First-principles data

According to r2SCAN molecular dynamics, the recoil ejection of OH from the surface of bare amorphous HfO2 plus 2.5 HF/nm² (kick along the outward normal to the group OH as a whole, which has 3 O-Hf bonds to the surface and whose O lies 1.76 Å below the highest atom, 1.19 nm² cell at 0 K, one trajectory after a recoil of 8.592 eV) (remark: a learned potential made the glass) has a maximum pull-back force F_max(OH) of 4.12 eV/Å, an outward normal displacement Δz of OH at the force maximum of 0.97 Å, an off-normal angle of the OH trajectory as it gets clear of the surface of 25 deg, a surface-parallel component of the OH translational energy at escape of 0.22 eV, a KE_rot + KE_vib of OH as it clears the surface of 0.22 eV and a total kinetic energy of the slab atoms at the moment the OH comes clear of 0.79 eV.